Calculated properties

FrCuF3 in I4/mcm, (100)-oriented surface, t_film = 6.6 Å by r²SCAN => mean nearest-neighbor separation 2.083 Å, film thickness measured between the outermost atomic centers 5.449 Å, minimum interatomic distance 1.817 Å
HgGa2Se3Te in P1, Ag substituting for Hg (AgHg), site fraction 1/5 by PBEsol (remark: doubtful) => substitutional energy 0.84 eV
Bi2Sb4Se3Te6 in P3m1 by LDA => calculated energy of the lowest unoccupied state relative to the highest occupied state 0.196 eV, calculated widest band gap in the vicinity of the Fermi level 0.201 eV
LaIrSn in P31m, As substituting for Sn (AsSn), site fraction 1/9 by r²SCAN => cell parameter a 7.506 Å, c lattice constant 4.204 Å, average bond length at the dopant site (12 nearest neighbors) 3.145 Å, lattice volume change on a per-atom basis -1.088 %
diamond cubic Si, (311)-oriented surface, H-passivated thin film, t = 6.6 Å by HSE06 => ionization potential (IP) 5.68 eV
Ca2LaIr in Pnma, (100)-oriented surface, t_film = 11.3 Å by mBEEF => electronic DOS in a window of about ±0.2 eV centered on the Fermi energy 1.010 states/eV per atom
NaGaAs in C2/m by PBEsol => formation energy from the elements -0.37 eV per atom
Li2PdBr6 in P-31m, free-standing 2D crystal, number of layers: 2 by rVV10 => electron affinity (EA) 6.02 eV
NaTiS2, (11-20) film, about 10 Å thick, with K for the outermost Na by HSE12 (remark: doubtful: this k-mesh is coarse for a metal) => work function φ 2.87 eV
Ag3PO3 in R3c by WC => formation energy from the elements -0.83 eV per atom
Na2Sb2Se3S in Pm by PBEsol+D3 (remark: doubtful) => hole eff. mass (directional harmonic avg.) 0.704 m0
La2Rh4CuSn3 in P-4m2 by HSEsol => electronic DOS in a window of about ±0.4 eV centered on the Fermi energy 0.461 states/eV per atom
TiTa2Ge3Si3 in C2 by PBEsol => electronic DOS in a window of about ±0.4 eV centered on the Fermi energy 0.285 states/eV per atom
Cd2Si2AsP3 in C2 by PET-OMAD-S (machine-learned potential) => bulk modulus B0 77 GPa
ZrTi4Mn in C2/m by r2SCAN+rVV10 => electronic DOS in a window of about ±0.4 eV centered on the Fermi energy 0.875 states/eV per atom
HfPd2Au6, (100)-oriented film, approximately 12 Å thick, indexed in the unit cell of the ordered structure by PBEsol => cell parameter a 3.969 Å, lattice constant b 6.485 Å, mean nearest-neighbor separation 2.780 Å, z_max − z_min of the atomic positions 10.56 Å